r²SCAN+SOC gives monoclinic Ag4Sn (C2/m, monoclinic) (remark: doubtful) a near-Fermi-level density of states (DOS, window half-width ≈ 0.2 eV) of 0.246 states/eV per atom. PET-OMat-S (machine-learned potential) gives tetragonal SrBaAs (I4/mmm, tetragonal) a lowest zone-center optical phonon frequency (negative if imaginary) of 20.26 cm-1. BEEF-vdW predicts that rhombohedral Ga (elemental gallium) (R-3m, rhombohedral) (-2.25% isotropic strain within the (0001) plane) has a near-Fermi-level density of states (DOS, window half-width ≈ 0.4 eV) of 0.311 states/eV per atom and an average in-plane normal stress (+ tensile, − compressive) of -1.978 GPa. MACE-MPA-0 (machine-learned potential) gives monoclinic PbHgTe2 (C2, monoclinic) a maximum zone-centre vibrational frequency of the computational cell of 131.7 cm-1 and a ΔE relative to the C2/m configuration of -1.303 meV per atom. optPBE-vdW gives tetragonal CaMgGa2Al (I-4m2, tetragonal) a formation energy from the elements of -0.39 eV/atom. r2SCAN meta-GGA gives rhombohedral Pb2CdSnTe4 (R3m, rhombohedral) (uniaxial strain ∥ [0001]: -1.5%) a volume of 32.3 A^3/atom. r2SCAN meta-GGA predicts that monoclinic Cd5MgS5Se (Cm, monoclinic) has a volume of 25.5 A^3/atom. rev-vdW-DF2 predicts that trigonal MnRh3Ga2 (P-3m1, trigonal) (90° spiral magnetic order) has a largest on-site spin moment of 3.570 Bohr magnetons. r2SCAN meta-GGA gives a two-dimensional crystal of CrTe2 (chromium ditelluride) a work function of 5.56 eV. WC predicts that Bi4Ti3O12 (I4/mmm) has a calculated direct band gap of 2.206 eV. PET-MAD-S 1.6 (machine-learned potential) gives In3Au2Sb3P2 (C2/m) a formation energy from the elements of 0.02 eV/atom. PET-OMAD-S (machine-learned potential) gives Ag2CdSiS4 (Pmn21) a Hill shear modulus of 16.95 GPa, a VRH-averaged elastic modulus E of 46.66 GPa, a Poisson's ratio (Hill) of 0.376, a longitudinal sound velocity vl (polycrystalline) of 4.273 km/s, a polycrystalline shear wave velocity of 1.905 km/s and a θD from the mean sound velocity of 230.0 K. rVV10 predicts that V2SnPt2S10 (Cm) has a volume of 19.8 A^3/atom. r2SCAN meta-GGA gives monoclinic ordered Hf0.75Zr0.25PdGe (Pm, monoclinic) ((001) in-plane biaxial strain of +1%, no out-of-plane cell relaxation) a mean nearest-neighbour distance of 2.621 angstrom, a d_min(Hf–first shell) of 2.775 angstrom and a d_max from Hf to its first coordination shell of 3.512 angstrom. GGA-PBEsol predicts that monoclinic Cu2HgSiSSe3 (Cm, monoclinic) has a unit-cell edge length a of 7.976 angstrom, a lattice constant b of 8.005 angstrom, a unit-cell edge length c of 6.641 angstrom, a ρ_calc of 6.076 g/cm3, a mean nearest-neighbour distance of 2.300 angstrom and a β (conventional cell) of 126.4 °. GFN1-xTB (tight binding) gives In4NPAs2 (P3m1) a Hill shear modulus of 11.12 GPa, a VRH-averaged elastic modulus E of 31.33 GPa, a C11 of 78.66 GPa, a C12 of 46.30 GPa, a C13 of 40.57 GPa and a C33 of 102.3 GPa. r²SCAN+D3(BJ) predicts that trigonal W3VS6Se2 (P3m1, trigonal) has a unit-cell edge length a of 3.200 angstrom, a unit-cell edge length c of 24.97 angstrom, a ρ_calc of 7.146 g/cm3, a mean nearest-neighbour distance of 2.412 angstrom, a d_min(S–first shell) of 2.337 angstrom and a d_max from S to its first coordination shell of 2.412 angstrom. HSE06 hybrid DFT gives Li2SnF6 (R3) a CBM effective mass of 0.81 mₑ. PET-OMat-S (machine-learned potential) gives tetragonal ordered Cu3Sn0.5Ge0.5 (P4/mmm, tetragonal) a Hill shear modulus of 30.30 GPa, a VRH-averaged elastic modulus E of 83.43 GPa, a C11 of 142.3 GPa, a C12 of 97.15 GPa, a C13 of 99.57 GPa and a C33 of 138.9 GPa. HSE06 hybrid DFT predicts that rhombohedral ordered Sr0.5Ca0.5O (R-3m, rhombohedral) (-2% isotropic strain within the (0001) plane) has a calculated direct band gap of 5.149 eV, a reciprocal of the direction-averaged inverse hole effective mass of 0.882 mₑ, an E_strain of 8.621 meV per atom and an average in-plane normal stress (+ tensile, − compressive) of -4.505 GPa. PET-OMat-S (machine-learned potential) gives Ti3Cr5 (Cmmm) (remark: without LO-TO splitting) a top zone-centre optical mode of 278 cm-1. DFT-LDA predicts that Sn7Ge4Si (P3m1) has a near-Fermi-level density of states (DOS, window half-width ≈ 0.4 eV) of 0.114 states/eV per atom. SOGGA predicts that orthorhombic PdSiS (Pca2_1, orthorhombic) has an incompressibility of 145 GPa. HSEsol gives SrLaAgSe3 (C2/m) (-0.75% biaxial strain in the (010) plane) a calculated direct band gap of 1.695 eV.